DFT results

| formula | system | method | remark | reaction barrier measured from the adsorbed reactant [eV] |
|---|---|---|---|---|
| the reaction Rh(C2H4)2(acac)* → Rh(CH3C(O)CHC(CH2)O)(C2H4)2* + H* on Rh(111) precovered with 6.4 CH3 per nm² | 1.57 nm² cell, acac: acetylacetonate | optB88-vdW//rev-vdW-DF2 | the same calculation in rev-vdW-DF2 missed its lab check on clean surfaces' barriers; the barrier may be too high, as the path starts above the reactants' lowest state | 1.14 |
| CHCCHCHCCH2C* → CHCCHCHC* + CH2C* on Ir(100) | - | rev-vdW-DF2 | this method missed its lab check | 1.16 |
| the reaction Ru(CH2CHCHCH2)(PhEt)* → Ru(cyclo[C(CHCH3)CHCHCHCHCH])(CH2CHCHCH2)* + H* on Ru(0001) precovered with 10.1 H per nm² | 1.59 nm² cell, PhEt: ethylbenzene | r2SCAN+rVV10//rev-vdW-DF2 | the same calculation in rev-vdW-DF2 missed its lab check on clean surfaces' barriers; an adsorbate's ring lies on the surface, and has nearly left its metal; the search may have missed a lower arrangement of the layer | 0.44 |
| MoF6* dissociation to MoF5* + F* on CO/Mo(110) with 10.7 CO species/nm² | 1.12 nm² cell | r2SCAN+rVV10//rev-vdW-DF2 | the same calculation in rev-vdW-DF2 missed its lab check on clean surfaces' barriers | 0.25 |